{"compound": "VAu8", "space_group": "I4/mmm", "method": "r2SCAN meta-GGA", "mean Bader basin volume (V) [Å³]": 10.7, "mean Bader basin volume (Au) [Å³]": 18.2}
{"compound": "C15 ZrCo2", "space_group": "Fd-3m", "method": "r2SCAN meta-GGA", "mean Bader basin volume (Zr) [Å³]": 13.7, "mean Bader basin volume (Co) [Å³]": 14.1}
{"compound": "Ta2Ni9Ge", "space_group": "P4/mmm", "method": "r2SCAN meta-GGA", "mean Bader basin volume (Ta) [Å³]": 12.3, "mean Bader basin volume (Ni) [Å³]": 11.4, "mean Bader basin volume (Ge) [Å³]": 13.3}
{"compound": "Y2MgCu2", "space_group": "P4/mbm", "method": "r2SCAN meta-GGA", "mean Bader basin volume (Y) [Å³]": 17.6, "mean Bader basin volume (Mg) [Å³]": 13.7, "mean Bader basin volume (Cu) [Å³]": 29.5}
{"compound": "GdCr2Si2", "space_group": "I4/mmm", "method": "r2SCAN meta-GGA", "mean Bader basin volume (Gd) [Å³]": 17.3, "mean Bader basin volume (Cr) [Å³]": 13.6, "mean Bader basin volume (Si) [Å³]": 20.9}
{"compound": "Hf4AlAsN2", "space_group": "P-6m2", "method": "r2SCAN meta-GGA", "mean Bader basin volume (Hf) [Å³]": 13.7, "mean Bader basin volume (Al) [Å³]": 23.1, "mean Bader basin volume (As) [Å³]": 21.3, "mean Bader basin volume (N) [Å³]": 12.3}
{"compound": "Cu2AuIn", "space_group": "Pmmn", "method": "r2SCAN meta-GGA", "mean Bader basin volume (Cu) [Å³]": 12.5, "mean Bader basin volume (Au) [Å³]": 20.3, "mean Bader basin volume (In) [Å³]": 16.0}
{"compound": "SrZnF4", "space_group": "P21/c", "method": "r2SCAN meta-GGA", "mean Bader basin volume (Sr) [Å³]": 16.4, "mean Bader basin volume (Zn) [Å³]": 9.2, "mean Bader basin volume (F) [Å³]": 14.2}